Computed values

Task: estimate the hybrid DFT (HSE06) result for Ta2MnFe7Cd2 (Pm, monoclinic) (remark: doubtful: it includes the strain energy of another functional's geometry).
Answer: mixing enthalpy with respect to F-43m TaFe4Cd and F-43m TaMn4Cd -4.674 meV/atom